| compound | case | theory | remark | O 1s chemical shift in binding energy, referenced to the average of all O sites in the defect-free film [eV] |
|---|---|---|---|---|
| amorphous InGaZnO4 (cooled at 270 K/ps) | O atom (neighbours In at 2.18 Å (which has 5 O), In at 2.22 Å (5 O), In at 2.26 Å (6 O), In at 2.27 Å (5 O)), defect-free, quenched sample 8 | r2SCAN ΔSCF | not checked against measurements; a learned potential made the glass | -0.29 |